Q: What does r2SCAN + T-matrix and Boltzmann transport give for Ni at the C position in 4H-carborundum (4H, C k site, neutral defect, directionally averaged) (remark: this method missed its lab check)?
A: The lattice thermal conductivity at 300 K (1e17 defects/cm³) is 423 W/(m K), the lattice thermal conductivity at 300 K (1e18 defects/cm³) is 385 W/(m K), the lattice thermal conductivity at 300 K (1e19 defects/cm³) is 270 W/(m K) and the lattice thermal conductivity at 300 K (1e20 defects/cm³) is 121 W/(m K).